Simulation summary

Within DFT (r2SCAN), Ti$_{5}$Sb (001) (space group No. 12) is found to have a surface energy of 1.49 J m-2.
Within DFT (r2SCAN), NaLaTa$_{2}$O$_{7}$ (001) (space group No. 119) is found to have a surface energy of 0.57 J m-2.
Within DFT (r2SCAN), the (110) surface of NaFe2GeN (space group Cmcm) is found to have a surface energy of 1.06 J m-2.
Within DFT (r2SCAN), Nb$_{2}$B$_{3}$ (131) (space group No. 63) is found to have a surface energy of 2.56 J m-2.
Within DFT (r2SCAN), SmMoFe$_{11}$ (101) (space group No. 44) is found to have a surface energy of 2.16 J m-2.
The (10-10) surface of TaAu2 (space group P6/mmm) was studied in DFT (r2SCAN), where its surface energy equals 1.69 J m-2.
Within DFT (r2SCAN), the (10-11) surface of CeAlSi2 (space group P-3m1) is found to have a surface energy of 0.92 J m-2.
Within DFT (r2SCAN), AlSiSe (0001) (space group No. 166) is found to have a surface energy of 0.03 J m-2.
SrMg$_{3}$GeN$_{4}$ (40$\bar{3}$) (space group No. 8) was studied in DFT (r2SCAN) (remark: may be polar), where its surface energy equals 1.43 J m-2.
Within r²SCAN+rVV10, MgCr$_{2}$S$_{4}$ (311) (space group No. 227) is found to have a surface energy of 1.14 J m-2.
CdSbP (010) (space group No. 24) was studied in DFT (r2SCAN), where its surface energy equals 0.51 J m-2.
Within DFT (r2SCAN), the (102) surface of MnFe3Al (space group P21/c) is found to have a surface energy of 2.12 J m-2.
Within DFT (r2SCAN), YVFe$_{11}$ (011) (space group No. 44) is found to have a surface energy of 2.09 J m-2.
ZrWTc$_{2}$ (331) (space group No. 225) was studied in DFT (r2SCAN), where its surface energy equals 2.96 J m-2.
Within DFT (r2SCAN), MgMo$_{3}$S$_{4}$ (001) (space group No. 1) (remark: may be polar) is found to have a surface energy of 0.67 J m-2.
The (103) surface of BaPt2S3 (space group P41212) was studied in DFT (r2SCAN), where its surface energy equals 0.85 J m-2.
Within DFT (r2SCAN), Ca$_{5}$Al$_{2}$Bi$_{6}$ (201) (space group No. 55) is found to have a surface energy of 0.50 J m-2.
Within DFT (r2SCAN), La$_{3}$Th$_{3}$Si$_{4}$ (122) (space group No. 38) is found to have a surface energy of 1.10 J m-2.
TiTa$_{2}$C$_{2}$ (131) (space group No. 15) was studied in DFT (r2SCAN), where its surface energy equals 2.24 J m-2.
Within DFT (r2SCAN), NaRhTe$_{2}$ (10$\bar{1}$3) (space group No. 164) is found to have a surface energy of 0.45 J m-2.
Within DFT (r2SCAN), Dy$_{4}$NiAl (211) (space group No. 216) (ISPIN = 1) is found to have a surface energy of 1.26 J m-2.
Within DFT (r2SCAN), Zr$_{2}$IrAl$_{3}$ (21$\bar{3}$0) (space group No. 194) is found to have a surface energy of 1.88 J m-2.
AgAlSnSe$_{4}$ (110) (space group No. 82) was studied in r²SCAN+rVV10, where its surface energy equals 0.68 J m-2.
TiV$_{5}$ (120) (space group No. 2) was studied in DFT-PBEsol, where its surface energy equals 2.55 J m-2.